Ru2Sr2O7 (210) (Fd-3m, cubic)
functional: DFT-r2SCAN
surface energy γ: 1.1 J m⁻²

AlCdSiP3 (100) (P2_1, monoclinic)
functional: r2SCAN+rVV10
surface energy γ: 0.9 J m⁻²

HfBaNaSbO6 (001) (P4/nmm, tetragonal)
functional: DFT-r2SCAN
surface energy γ: 1.2 J m⁻²

TiThO4 (001) (I4_1/a, tetragonal)
functional: DFT-r2SCAN
surface energy γ: 1.1 J m⁻²

cobalt monoaluminide (CoAl) (P2_13, cubic), (211) face
functional: DFT-r2SCAN
surface energy γ: 2.2 J m⁻²

beta′-MoO3 (P21/c), (10-1) surface
functional: r2SCAN+U
remark: perhaps lowered by a distortion
surface energy γ: 0.5 J m⁻²

Sn5CuAgTe7 (12-1) (P1, triclinic)
functional: DFT-r2SCAN
surface energy γ: 0.2 J m⁻²

MoYCaLiO6 (101) (Pc, monoclinic)
functional: DFT-r2SCAN
surface energy γ: 1.0 J m⁻²

Pd3Pb (Pm-3m), (211) surface
functional: DFT-r2SCAN
surface energy γ: 1.3 J m⁻²

AlGaCo (010) (Pnma, orthorhombic), NM calculation
functional: DFT-r2SCAN
surface energy γ: 1.7 J m⁻²

4H-indium(III) nitride (21-30) (P6_3mc, hexagonal)
functional: r2SCAN+rVV10
surface energy γ: 1.8 J m⁻²

SnPd6Y (331) (Fm-3m, cubic)
functional: DFT-PBEsol
surface energy γ: 1.7 J m⁻²